Al(C2H5)3 adsorbed on Al-terminated θ-CuAl2(001) precovered with 2.2 Me-amd per nm² (1.83 nm² cell, Me-amd: N,N'-dimethylacetamidinate) was studied in rev-vdW-DF2 (remark: the surface itself rearranges; the layer has a lower arrangement that the search missed), where its nearest-neighbor distance from adsorbate Al to surface Al equals 2.83 Å, its intra-adsorbate Al–C bond length equals 2.01 Å and its d_max(C-C) within the adsorbate equals 1.54 Å.
A surface Ti atom (bonded to 8 Si, and to N of the adsorbate; 0.2 Å above the adsorbate-free surface's top heavy atom; one of 2 alike) beside intact adsorbed Hf(NEtMe)4 on pristine C54 TiSi₂(001) (adsorbate coverage of 0.64 per nm²) was studied in r2SCAN ΔSCF on r2SCAN+rVV10 geometries (remark: its lab check passed, but had no case like this; the thin slab distorts; the surface is metastable, as it has a lower form), where its Ti 2p3/2 binding energy shift relative to the substrate peak equals 0.86 eV, its Ti 2p3/2 core-level shift excluding final-state screening, relative to the same line of the substrate equals 1.19 eV and its Ti 2p3/2 XPS shift due to final-state effects, measured from the substrate's own peak equals -0.33 eV.
Within r2SCAN+rVV10, the reaction Ta-O + HCl → Ta-Cl + H-O of one molecule with one Ta-O bond in Ta₂O₅ (amorphous) (one bond selected for low ETS, r = 1.89 Å, CN(attacked Ta) = 5 O, CN(leaving O) = 2 Ta, θ(Ta–O–Ta) = 160°) (remark: barely checked against measurements; a learned potential made the glass; probably about 0.2 eV too low, to judge by coupled cluster on molecules; the search is unsure in glasses with a metal; the attacked bond doesn't fully break; a higher saddle may lie on the way) is found to have a ΔE‡ (relative to the separated gas molecule and glass) of 0.29 eV and a ΔE‡ relative to the molecule's lowest minimum beside the bond of 0.24 eV.
Within r2SCAN+rVV10, an individual Sb atom on the (111) surface of Al (remark: not checked against measurements) is found to have an atomic adsorption energy with respect to the isolated atom (negative means binding) of -3.266 eV.
An O atom (bonded to 2 In and 2 Ga; 3.91 Å from the defect) at interstitial H (charge +1; as a hydroxyl; nearest metals Ga at 2.4 Å, Ga at 2.4 Å, Ga at 2.7 Å, In at 3.1 Å and Ga at 3.1 Å) in non-crystalline In–Ga–Zn oxide with [In]:[Ga]:[Zn] = 1:4:1 was studied in LAK on r2SCAN geometries (remark: such values missed their lab check; a learned potential made the glass), where its NQCC C_Q for ¹⁷O equals -2.03 MHz.
Within LAK ΔSCF on r2SCAN geometries, a random atom in amorphous ternary oxide containing gallium and zinc in a mole ratio of 5 to 1 (no defects introduced) (remark: not checked against measurements; a learned potential made the glass) is found to have a mean O 1s core-level binding-energy shift over 64 sites (relative to the O mean in the defect-free film) of -0.04 eV, a lowest O 1s core-level shift among 64 sites, relative to the mean O 1s binding energy of the defect-free film of -1.11 eV, a highest O 1s core-level shift among 64 sites, relative to the mean O 1s binding energy of the defect-free film of 0.87 eV, a dispersion (1 s.d.) of oxygen 1s core-level shifts among 64 sites of 0.42 eV, a mean core-level binding-energy shift ΔEB of O 1s (27 sites bonded to 2 Ga and 1 Zn, zero at the O average of the defect-free film) of -0.18 eV and a ΔEB(O 1s) relative to the O average in the defect-free film (mean of the 26 sites coordinated to 3 Ga) of 0.13 eV.
Heᵢ diffusion in molybdenum mononitride [Pnma] (in a 1 bar helium atmosphere, along [010] where transport is fastest, solute assumed to remain dilute and form no compounds) was studied in RPBE + harmonic transition-state theory on rescaled r2SCAN geometries and vibrations (remark: not checked against measurements; the defect's cell may have distorted, which slightly raises its energy), where its log₁₀ of the permeability Φ (atoms m⁻¹ s⁻¹) at 100 °C equals -60.8, its log₁₀ of the permeability Φ (atoms m⁻¹ s⁻¹) at 400 °C equals -26.8 and its log₁₀ of the permeability Φ (atoms m⁻¹ s⁻¹) at 800 °C equals -11.1.
Within r²SCAN, a Ga atom (bonded to 4 O; to 5 O without the defect; 2.32 Å from the defect) at an O vacancy (charge +2; the missing O was bonded to 1 In, 1 Ga and 2 Zn; nearest metals Zn at 2.1 Å, Zn at 2.3 Å, Ga at 2.3 Å, In at 2.6 Å and Ga at 2.9 Å) in non-crystalline In–Ga–Zn oxide with [In]:[Ga]:[Zn] = 1:1:4 (remark: such values missed their lab check; a learned potential made the glass) is found to have a ⁷¹Ga quadrupolar coupling constant C_Q of -13.4 MHz and a quadrupole asymmetry parameter η of 0.51.
the gas-phase conversion of SiH₂(CH₃)₂ to SiH₃CH₃ via protonolysis by H₂ with release of CH₄ was studied in transition-state theory with Eckart tunneling on PBE0-D3(BJ)//ωB97X-D3(BJ) (remark: the same calculation in ωB97M-V missed its lab check on rates), where its log10 of the high-pressure-limit rate constant (cm³ molecule⁻¹ s⁻¹) at 100 °C equals -50.2, its log10 of the high-pressure-limit rate constant (cm³ molecule⁻¹ s⁻¹) at 200 °C equals -42.4, its log10 of the high-pressure-limit rate constant (cm³ molecule⁻¹ s⁻¹) at 300 °C equals -37.1 and its log10 of the high-pressure-limit rate constant (cm³ molecule⁻¹ s⁻¹) at 400 °C equals -33.4.
Randomly placed W atoms on Zr sites in ZrN [Fm-3m] (12.0 per 100 lattice sites, or 24% of the Zr sites) was studied in PBEsol, where its rms displacement u_rms of atoms from their lattice sites equals 0.11 Å and its largest principal strain against the equal-volume perfect lattice in any cell, good to 2 points equals 0.4 %.
Within HSE06 (partly with r2SCAN force constants) + T-matrix, substitutional P on the Ge site in rutile germania [P4₂/mnm] (defect charge of +1) (remark: not checked against measurements; the defect's scattering is probably a little low; a charged defect's resonance can depend on the cell's size) is found to have a lowest frequency of resonant phonon scattering, identified from phase shifts, sharp or broad of 6.2 THz.
Within HSE06-D3(BJ)//r2SCAN+rVV10, the reaction O-H* + O-GeMe3* → (O)2GeMe2* + CH4 (later ligand exchange; following O-H* + GeMe4 → O-GeMe3* + CH4; the grafted Ge is bonded to one O of the surface) on a-SiO₂ (4.1 OH/nm²) (simulation cell of area 1.45 nm²) (remark: one patch of a glass that a learned potential made) is found to have a vacuum-aligned lowest empty level of the slab after reaction and purge of any gaseous product of -1.35 eV.